First-principles data

When one Kr atom in non-crystalline Nb2O5 (most stable site in a single supercell, center 2.92 Å from the nearest unperturbed host atom, shortest guest–host distance d(Kr–O) = 3.17 Å) is calculated with r2SCAN on r2SCAN+rVV10 geometries (remark: not checked against measurements; a learned potential made the glass; bonds of the glass change), the incorporation energy relative to the isolated gas species (negative if bound) is 0.01 eV. When an In atom (bonded to 6 O; 3.65 Å from the defect) at interstitial H (charge +1; as a hydroxyl; nearest metals Ga at 2.4 Å, Ga at 2.4 Å, Ga at 3.0 Å, Ga at 3.1 Å and In at 3.4 Å) in amorphous In-Ga oxide (In:Ga = 1:2) is calculated with HSE06 on r2SCAN geometries (remark: such values missed their lab check, which had only other elements; a learned potential made the glass; the sign means little, as η is near 1), the C_Q(¹¹⁵In) is 238 MHz. When gaseous TiMe4 (name: tetramethyltitanium) is calculated with G0W0@ωB97X-D3(BJ)//ωB97X-D3(BJ) (remark: not checked against measurements), the binding energy of occupied level 1 counted down from the HOMO, degenerate levels counted once is 9.6 eV, the binding energy of occupied level 2 counted down from the HOMO, degenerate levels counted once is 10.4 eV, the binding energy of occupied level 3 counted down from the HOMO, degenerate levels counted once is 13.4 eV, the binding energy of occupied level 4 counted down from the HOMO, degenerate levels counted once is 13.9 eV and the binding energy of occupied level 5 counted down from the HOMO, degenerate levels counted once is 21.5 eV. We ran optB88-vdW on rev-vdW-DF2 geometries on an ordered monolayer of the alkyne C8H6 (R-C≡CH → RCC* + ½ H2, R = phenyl) on pristine (111) facet of Pt (areal density 4.28 nm⁻², 2-molecule supercell) (remark: not checked against measurements; noisy by about 0.05 eV) and found that its Φ_bare is 5.98 eV. We ran r²SCAN on Be incorporated on the Si sublattice (BeSi) in silicon carbodiimide nitride (space group No. 41) (remark: this charge state isn't settled) and found that its nearest-neighbor Be-N distance (charge state +2) is 1.56 Å and its distance of the Be atom from the lattice site, charge +2 is 0.84 Å. We ran r2SCAN+rVV10 on interstitial O at the coincidence interface of Pnma NiSi(010) with two sheets of graphene (most stable interstitial site, one solute atom per 1.13 nm², matched at 4:21 surface cells, rotated by 12.6°, graphene strained by 2.4% and 1%) (remark: not checked against measurements; an idealized interface, with no sites tried inside the graphene) and found that its segregation energy from its most stable form, which pushes one Ni off its site into an interstice, in bulk NiSi (negative if bound) is -3.52 eV. We ran r2SCAN+rVV10 on CO2/InP(110), clean surface (intact molecule, surface coverage 0.68 nm^-2) and found that its surface distortion energy is 0.01 eV, its adsorbate contribution to the deformation energy is 0.00 eV, its interaction energy of the strained adsorbate and surface in the distortion/interaction analysis is -0.40 eV, its nonlocal dispersion component of E_ads is -0.16 eV, its change in zero-point energy upon adsorption is 0.02 eV and its largest harmonic wavenumber of the adsorbed species is 2382 cm-1. When the Ge-N pair (GeAl–NO) in alpha-alumina (charge +1, spin 1/2, about C1 symmetry, nucleus: O with 3 Al at 1.89 to 2.01 Å and 1 Ge at 1.96 Å, 2.69 Å from the atom with the most spin) is calculated with HSE06, the principal component of A(¹⁷O) with the smallest absolute value is 0.87 MHz, the ¹⁷O principal hyperfine coupling constant (middle by magnitude) is 1.04 MHz, the oxygen-17 hyperfine interaction tensor eigenvalue farthest from zero is -10.0 MHz and the core-polarization contribution to the ¹⁷O isotropic hyperfine coupling constant is 2.64 MHz. When Si2H6* on hfac-precovered Rh(111) (1.3 hfac/nm²) (1.57 nm² cell, hfac: hexafluoroacetylacetonate) is calculated with RPBE//rev-vdW-DF2 (remark: the same calculation in rev-vdW-DF2 missed its lab check on clean surfaces; it may split as it lands), the binding energy to the surface (negative if bound) is 0.12 eV. When a V_O–F complex near the a-Al2O3/bixbyite In2O3(001) interface (located in bixbyite-type In2O3 at a distance of 4.7 Å from interface 1) is calculated with HSE06 (remark: one site in one model; not checked against measurements), the binding energy (positive if bound) relative to interstitial F 7.2 Å into the bixbyite In2O3 (Fermi level at the VBM of bixbyite In2O3) is 3.30 eV. When the reaction O-Ni(dmap)* + H2O → O-Ni(OH)* + Hdmap (co-reactant's ligand exchange; following O-H* + Ni(dmap)2 → O-Ni(dmap)* + Hdmap; the grafted Ni is bonded to one O of the surface; dmap = 1-dimethylamino-2-propoxo) on OH-terminated α-cristobalite SiO2(101), 4.9 single SiOH/nm² (1.63 nm² surface cell) is calculated with transition-state theory on ωB97M-V//r2SCAN+rVV10 (remark: r2SCAN+rVV10 missed its lab check on barriers; a higher saddle may lie on the way; the products lie above the transition state; the reference surface isn't in its lowest form; the reference surface relaxed to a lower form), the log k (base 10, s⁻¹) referenced to the adsorbed state, T = 400 °C is 9.7. When Si migration toward the surface in the Al-terminated γ-TiAl(110) slab (indices of the four-atom cell, 1.5 Si atoms/nm², from its most stable site up to 2.15 Å deep to that on the surface) is calculated with BEEF-vdW on rescaled rev-vdW-DF2 geometries (remark: not checked against measurements; a whole plane shifted sideways, so it may depend on the slab's size; metastable, as a structure with a displaced host atom lies over 1 eV lower; a lower route may have been missed; the saddle leads to a state with a displaced host atom; not the effective barrier, as the route passes a lower minimum that would trap the atom), the energy of the saddle point relative to the starting site, without zero-point energy is 0.00 eV. We ran RPBE ΔSCF on r2SCAN+rVV10 geometries on a C atom (in C6H14N; bonded to H, N and 2 C; one of 2 alike) of the adsorbed product of the step SiH3(NiPr2) → SiH3* + NiPr2* on pristine aluminum (111) substrate (coverage 0.91 × 10¹⁴ cm⁻²) (remark: its lab check passed, but had no case like this; the product may have lower forms) and found that its C 1s binding energy (referenced to the Fermi level, calibrated to one measured line) is 285.49 eV. When Ni incorporated on the Hf sublattice (NiHf) in hafnon (hafnium silicate) (spin-polarized, total moment 2 μB at charge state -2 and 1 μB at charge state -3) is calculated with r²SCAN (remark: such energies were too low in their lab check), the vertical excitation energy from the defect level to the CBM, initial charge state -3 is 1.10 eV and the classical (Franck-Condon) emission energy for radiative hole capture at charge -3 is 4.89 eV. When an In atom (with a share of the trapped electrons; neighbours O at 2.11, 2.12 and 2.39 Å; nearest metal Zn at 2.68 Å; 1.38 Å from the defect) at an O vacancy with one H 4.8 Å away (charge -1; as H on metal; the missing O was bonded to 1 In and 2 Zn; the metals nearest to the vacant site are In at 1.4 Å, Zn at 2.0 Å, Zn at 2.5 Å, Zn at 3.1 Å and Zn at 3.3 Å) in amorphous In-Ga-Zn oxide (In:Ga:Zn = 1:1:2) is calculated with r²SCAN (remark: such values missed their lab check, which had only other elements; a learned potential made the glass; metals trap two of the electrons, and in HSE06 such forms are almost never as stable as charge +1; the sign means little, as η is near 1), the C_Q(¹¹⁵In) is 383 MHz and the quadrupolar asymmetry is 0.96. We ran r²SCAN on an Ta atom dissolved interstitially in amorphous Ni50Ta50 (largest interstitial voids as initial sites, relaxed, arithmetic mean over sites) (remark: not checked against measurements; a learned potential made the glass) and found that its dissolution energy relative to bulk Ta is 1.22 eV. When vacancy-assisted diffusion of substitutional Mg on Nb sites in niobium (path: the lowest for long-range travel) is calculated with r²SCAN (remark: a rival form or path lies close; the same calculation in PBEsol missed its lab check), the pressure derivative of the migration barrier, dE_m/dP is -0.5 Å^3, the lowest slope of migration energy vs. tensile biaxial strain in the (110) plane among hop orientations is -83 meV/%, the dE_m/dε for in-plane biaxial strain, (110) plane (ε > 0 in tension, max. over orientations) is 64 meV/%, the lowest (signed) strain coefficient of the migration energy among orientations, under uniaxial tension along [100] is -21 meV/% and the largest (most positive) strain coefficient of the migration energy among orientations, under uniaxial tension along [100] is 13 meV/%. We ran PBEsol (partly with r2SCAN force constants) + T-matrix on Co incorporated on the Ga sublattice (CoGa) in beta-gallium oxide (uncharged, at the octahedral gallium position) (remark: not checked against measurements) and found that its lowest resonant phonon-scattering frequency, sharp or broad, from the scattering phase shifts is 5.1 THz. When HF2⁻-induced rupture of the Ge–Ge bond in the model SiGe cluster Ge(SiH3)2(OH)-GeH3 in water (with 3 extra water molecules treated explicitly, 1 mol L⁻¹ etchant, direct pathway involving no adduct) is calculated with PBE0-D3(BJ)/SMD//B3LYP-D4 (remark: this method missed its lab check), the Gibbs free energy of the intermediate (bond cleaved, new group on the central atom) relative to the separated reactants at 25 °C is 119.1 kJ/mol and the Gibbs free energy change from the isolated reactants to the second transition state (hydrogen transfer) at 25 °C is 128.4 kJ/mol. We ran HSE06 on r2SCAN geometries on a Zn atom (bonded to 4 O; 2.66 Å from the defect) at interstitial H (charge -1; as a hydroxyl; nearest metals Ga at 2.3 Å, Zn at 2.4 Å, Zn at 2.6 Å, Zn at 2.7 Å and Zn at 2.9 Å) in Ga-Zn-O in the amorphous phase (Ga:Zn at. ratio 1:1) (remark: such values missed their lab check; a learned potential made the glass; metals trap two of the electrons) and found that its zinc-67 quadrupolar coupling C_Q is 31.5 MHz. We ran PBEsol ΔSCF on r2SCAN geometries on the N-Ti pair (NO–TiIn) in cubic indium oxide (charge 0, on the In site with 6 O at 2.13 to 2.23 Å, atom: N with 1 Ti at 1.86 Å and 3 In at 2.22 to 2.25 Å, part of the defect) (remark: such values missed their lab check) and found that its ΔE_B(N 1s) relative to N_O (q = -1) is 0.55 eV. When 90° Shockley partial dislocation with an F interstitial in germanium (space group No. 227) (Burgers vector 1/6⟨112⟩, line along ⟨110⟩, glide plane (111), core structure: glide set, with the single-period reconstruction, one defect per 16.1 Å of line) is calculated with r²SCAN, the shortest interatomic distance from F in the bulk crystal (charge state -1) is 2.42 Å and the Löwdin charge of F in the bulk, charge state -1 is -0.58 e. When Cl grain boundary diffusion along the Σ9 (221)[1-10] symmetric tilt boundary in fcc Ir is calculated with PBEsol (remark: the same calculation in r2SCAN missed its lab check), the Q along [1-10] (formation + migration) is 2.15 eV, the Q along [11-4] (formation + migration) is 3.08 eV, the activation energy difference relative to bulk diffusion, along the easiest direction is -1.32 eV and the lowest grain-boundary diffusion activation energy relative to bulk, including the segregation energy is -3.11 eV. When a surface O atom (bonded to H and Al; accepting an H bond from O, donating an H bond to O; level with the adsorbate-free surface's top heavy atom) beside intact adsorbed H2O on (3OH + H2O)/AlN(0001) with one adsorbate on each top-layer Al (coverage 1.00 × 10¹⁴ cm⁻²) is calculated with r2SCAN+rVV10 (remark: the slab has an unscreened polarization field; the surface is metastable, as it has a lower form), the O-H bond distance is 0.98 Å, the O-Al bond distance is 1.76 Å, the H···O distance of the donated hydrogen bond is 1.78 Å and the H···acceptor distance of the hydrogen bond accepted from O is 1.32 Å.